Computed values

* clean GaAs(001)-c(4×4)β, strained by −3.0% in its plane, neutral Al atom on Ga's site, 1.20 nm² cell: rev-vdW-DF2//r²SCAN+rVV10 (remark: r2SCAN+rVV10 missed its lab check) third-layer segregation energy relative to the ninth atomic layer (negative if favorable) 0.05 eV, E_seg from atomic layer 9 to atomic layer 5 (negative if favourable) 0.00 eV, energy change on moving the solute from the ninth to the seventh atomic layer (negative if favourable) 0.00 eV